Computed values

Within DFT (r2SCAN), the (101) face of Tl7S5 (C2/m) is found to have a WF of 4.25 eV.

The (10-13) surface of Zr9O2N4 (P-3c1) was studied in DFT (PBEsol), where its WF equals 2.91 eV.

Within DFT (r2SCAN), the (102) face of CaAg2Bi2 (P4/nmm) is found to have a WF of 3.86 eV.

Within DFT (r2SCAN), the (011) face of RbCdGe (P2_1/c) is found to have a WF of 1.56 eV.

The (211) face of TiMoRe2 (Fm-3m) was studied in r2SCAN+rVV10, where its WF equals 4.23 eV.

The (10-12) face of Ti2CSb (P6_3/mmc) was studied in DFT (PBEsol), where its WF equals 3.55 eV.

The (10-11) surface of BiInO2 (P63/mmc) was studied in DFT (r2SCAN), where its WF equals 4.51 eV.

The (10-17) face of Y2CTe (R-3m) was studied in DFT (r2SCAN), where its WF equals 4.18 eV.